niobium iron boride NbFeB$_{4}$ (#191), neutral Nb vacancy, 24-atom supercell, elemental reference states by LDA (remark: doubtful: it includes the strain energy of another functional's geometry) → formation enthalpy 4.03 eV
Al5 Ga3 N7 P1 (#156), neutral Al-on-Ga antisite defect (site 1 of 3), 48-atom supercell, elemental reference states by PBEsol → formation enthalpy -1.74 eV
lanthanum platinum silicide LaPtSi$_{2}$ (#63), neutral Si vacancy (3-fold site), 32-atom supercell, elemental reference states by r2SCAN → formation enthalpy 1.68 eV
cadmium indium gallium oxide CdInGaO$_{4}$ (#8), neutral Cd vacancy, 28-atom supercell, elemental reference states by r2SCAN → formation enthalpy 5.35 eV
Ga3Al3As2Sb4 (Pm), neutral Ga-on-Sb antisite (site 3 of 4), 24-atom cell, from the pure elements by PBEsol → formation enthalpy 1.53 eV
Ag2 S1 Se3 Si1 Sr1 (#1), neutral Se vacancy (site 3 of 3), 32-atom supercell, elemental reference states by PBEsol → formation enthalpy 1.79 eV
intermetallic Ba$_{2}$PtPdGa$_{6}$ (#166), neutral Pd vacancy, 40-atom supercell, elemental reference states by PBEsol → formation enthalpy 1.49 eV
intermetallic TiPdCuIn (#216), neutral In-on-Cu antisite defect, 32-atom supercell, elemental reference states by HSE06 (remark: doubtful: it includes the strain energy of another functional's geometry) → formation enthalpy 0.71 eV